Crystal & Symmetry & Functional & Result \\
\hline
AlNaRb2H6 & Fm-3m, cubic & r2SCAN meta-GGA & mean Bader basin volume (Rb) 25.3 Å³; mean Bader basin volume (Na) 10.0 Å³; mean Bader basin volume (Al) 4.8 Å³; mean Bader basin volume (H) 12.7 Å³ \\
BaSrBiF2 & I4mm & r2SCAN+rVV10 & mean Bader basin volume (Ba) 26.1 Å³; mean Bader basin volume (Sr) 18.7 Å³; mean Bader basin volume (Bi) 52.6 Å³; mean Bader basin volume (F) 14.9 Å³ \\
V2CaO4 & P2_1/m, monoclinic & r2SCAN+U & mean Bader basin volume (Ca) 12.6 Å³; mean Bader basin volume (V) 7.8 Å³; mean Bader basin volume (O) 13.9 Å³ \\
Pd2RuNb & P4/mmm, tetragonal & r2SCAN meta-GGA & mean Bader basin volume (Nb) 12.6 Å³; mean Bader basin volume (Ru) 16.0 Å³; mean Bader basin volume (Pd) 15.6 Å³ \\